Computed values

According to r2SCAN+rVV10, one Au adatom on hydroxyl-covered α-Al2O3(0001) with a bridging OH coverage of 15.3 per nm² has a nearest O neighbor distance at the minimum-energy binding site of 2.23 Å, a height h at the preferred adsorption site, above the top atom of the clean surface of 1.34 Å, a Bader charge at the lowest-energy site of -0.14 e and an absolute value of the Hirshfeld-projected spin moment on the adatom, most stable site of 0.79 μ_B.
According to r2SCAN+rVV10, a single Os adatom on TiN(111), with a full layer of O in the places of the next N (remark: an idealized termination) has a distance to the closest O atom at the transition state for the easiest surface hop of 1.87 Å, a perpendicular height at the transition state for the most favourable hop, referenced to the clean surface's highest atom of 0.93 Å, a Bader charge at the saddle point for the most favorable hop of 0.48 e and an absolute value of the Hirshfeld-projected spin moment on the adatom, easiest-hop TS of 1.68 μ_B.
At the r2SCAN+rVV10 level, a single In atom adsorbed on the bare (-111) surface of monoclinic ZrO2 shows a nearest O neighbor distance at the minimum-energy binding site of 2.32 Å, a height h at the preferred adsorption site, above the top atom of the clean surface of 1.18 Å, a Bader charge at the lowest-energy site of 0.30 e and an absolute value of the Hirshfeld-projected spin moment on the adatom, most stable site of 0.38 μ_B.